Calculated properties

crystal  case  functional  remark  effective coordination number of Ca  largest displacement of Ca from its ideal site [Å]  mean bond length of Ti [Å]  shortest bond of Ti [Å]  effective coordination number of Ti  largest displacement of Ti from its ideal site [Å]
perovskite SrTiO3 with 4 Ca for Sr in 8 formula units  one quasi-random cell, (111) film at -2% biaxial strain, space group P1  r2SCAN+rVV10  not checked against measurements  8.2  0.13  1.939  1.902  6  0.04